Within LDA, Co2ScLaGeSi (Imm2, #44) is found to have an electronic density of states near the Fermi level (within about 0.4 eV) of 0.706 states/eV per atom.

In5Te2SeS2 (R-3m, #166) was studied in PET-OMAD-S (machine-learned potential), where its C44 equals 22.18 GPa, its Poisson's ratio (Hill) equals 0.345, its longitudinal acoustic velocity (polycrystalline average) equals 3.449 km s⁻¹, its transverse sound velocity vt of the polycrystalline aggregate equals 1.677 km s⁻¹ and its θD from the mean sound velocity equals 191.4 K.

Within LDA, a (11-20) slab of ZnSnSbBi (R3m, #160) (4.5 Å film) is found to have an EA of 4.34 eV.

Within HSE06, a (11-20) slab of SnAgCsCl6 (P312, #149) (10.2 Å film) is found to have a calculated Eg^dir of 2.685 eV.

Within PBEsol, the point defect V_Mg^× in HfY2MgO6 (R3, #146) (40-atom cell) (remark: doubtful: the cell isn't fully relaxed) is found to have a net spin magnetic moment per cell of 2 Bohr magnetons and a largest local magnetic moment (spin contribution) of 0.423 Bohr magnetons.

Within PBEsol, Bi2Sb4O8BrCl (I4/mmm, #139) is found to have a CBM effective mass of 0.27 m₀.

Re substituting for Fe (next to 8 Fe) in Fe3Si (Fm-3m) (1 in 24) was studied in optB88-vdW, where its electronic density of states near the Fermi level (within about 0.4 eV) equals 0.986 states/eV per atom, its spin polarization near EF equals 23.67 %, its net spin magnetic moment per cell equals 34.11 Bohr magnetons and its largest local magnetic moment (spin contribution) equals 2.523 Bohr magnetons.

Within PBEsol, the point defect Pt_Ge^× (site 1 of 3) in Zn3PtSr2Ge4 (P-4m2, #115) (30-atom cell, from the pure elements) is found to have a ΔEf of -0.57 eV.

Within DD-RSH-CAM, the point defect Zr_Mo in MoSrO4 (C2/c, #15) (1 in 4) is found to have a calculated occupied-unoccupied gap of 4.251 eV, a net spin magnetic moment per cell of 2 Bohr magnetons and a largest local magnetic moment (spin contribution) of 0.758 Bohr magnetons.

Pt3TaS4Se4 (P3m1, #156) was studied in r2SCAN+SOC, where its electronic density of states near the Fermi level (within about 0.4 eV) equals 0.200 states/eV per atom.

The point defect Ru_Fe in Pt6FeCr (P4/mmm, #123) (1 in 4) was studied in r2SCAN, where its unit-cell edge length a equals 3.903 Å, its lattice constant c equals 7.813 Å, its average bond length at the dopant site (12 nearest neighbors) equals 2.764 Å and its atomic volume change ΔΩ/Ω0 equals 0.555 %.

Within PET-OMat-S (machine-learned potential), a (010) slab of Sn2SrBa2Sb4 (C2/m, #12) (5.3 Å film) is found to have a specific surface energy of 0.33 J/m2.

The point defect Ti_Zn^× (next to 1 Ti, 6 Zn and 7 Zr) in Zn6TiZr5 (Cmmm, #65) (36-atom cell) was studied in HSE06, where its electronic density of states near the Fermi level (within about 0.4 eV) equals 0.507 states/eV per atom.

K substituting for Ba in Ba2HfTaO6 (Fm-3m) (1 in 8) was studied in r2SCAN, where its electronic density of states near the Fermi level (within about 0.4 eV) equals 0.170 states/eV per atom.

Within HISS, a (010) slab of Sn6S2SeTe3 (C2/m, #12) (12.9 Å film) (remark: doubtful: it includes the strain energy of another functional's geometry) is found to have a specific surface energy of 0.05 J/m2.

Within r2SCAN, Ni2Co5Rh (Pmmn, #59) is found to have a net magnetic moment μ of 1.42 Bohr magnetons per atom.